Calculated properties

compound & symmetry & case & functional & remark & result \\
\hline
GaMn2B2 & Cmmm & - & PBEsol & - & lattice constant a 2.880 Å; lattice constant b 11.17 Å; lattice constant c 2.813 Å; density 7.383 g/cm³; mean distance to the nearest neighbour 2.003 Å; mean distance from Ga to its 2 nearest neighbours 2.314 Å \\
Nb2MoCo & Fm-3m & (110) surface, 8.8 Å film & r2SCAN & doubtful & work function 4.44 eV \\